Simulation summary

r2SCAN+rVV10 predicts that Pca2₁ HfO2 with La on 6.25% and Nb on 6.25% of the cation sites (biaxially strained (+2%) (001) film, single Hf28La2Nb2O64 SQS, coherent polarization reversal, O-crossing path through Pbcm (cation planes traversed)) (remark: this method missed its lab check; real films switch at far lower fields) has a forward-switching intrinsic E_c, from the steepest gradient of the energy–polarization path of 16.4 MV/cm and an intrinsic E_c from the steepest slope of the path (backward) of 16.0 MV/cm.